The (001) facet of VS (Pmmn) was studied in r2SCAN+rVV10, where its surface energy per unit area equals 1.31 J m-2.
The (111) facet of Ga7Pt3 (Im-3m) was studied in r2SCAN, where its surface energy per unit area equals 0.98 J m-2.
Within r2SCAN, the (011) facet of AlY2Si2 (Immm) is found to have a surface energy per unit area of 1.23 J m-2.
The (011) facet of beta-MgSO4 was studied in r2SCAN, where its surface energy per unit area equals 0.63 J m-2.